{"formula": "Ca3Cr3(PO4)4", "sg": "P-1", "xc": "r2SCAN+U", "electron effective mass for density of states calculations [m₀]": 15, "effective density of states in the conduction band at 300 K [cm^-3]": 1.4e+21, "energy offset of the next same-spin conduction band [eV]": 0.00, "ΔE from CBM to opposite-spin CBM [eV]": 0.03, "hole effective mass m_h* [m₀]": 13, "hole density-of-states effective mass [m₀]": 9.2}
{"formula": "Rb3CaGe2Cl9", "sg": "P-3m1", "xc": "r2SCAN+rVV10", "electron effective mass for density of states calculations [m₀]": 0.61, "effective density of states in the conduction band at 300 K [cm^-3]": 1.2e+19, "gap to the next-higher conduction band [eV]": 0.10, "hole effective mass m_h* [m₀]": 0.59, "hole density-of-states effective mass [m₀]": 0.55, "effective density of states at the valence band edge at 300 K [cm^-3]": 1e+19}
{"formula": "SrCaSn", "sg": "F-43m", "xc": "r2SCAN meta-GGA", "electron effective mass for density of states calculations [m₀]": 1.1, "effective density of states in the conduction band at 300 K [cm^-3]": 2.8e+19, "gap to the next-higher conduction band [eV]": 1.05, "hole effective mass m_h* [m₀]": 2.1, "hole density-of-states effective mass [m₀]": 15, "effective density of states at the valence band edge at 300 K [cm^-3]": 1.5e+21}
{"formula": "RbP7", "sg": "Pbcm", "xc": "r2SCAN+rVV10", "electron effective mass for density of states calculations [m₀]": 2.5, "effective density of states in the conduction band at 300 K [cm^-3]": 1e+20, "gap to the next-higher conduction band [eV]": 0.00, "hole effective mass m_h* [m₀]": 0.85, "hole density-of-states effective mass [m₀]": 0.96, "effective density of states at the valence band edge at 300 K [cm^-3]": 2.4e+19}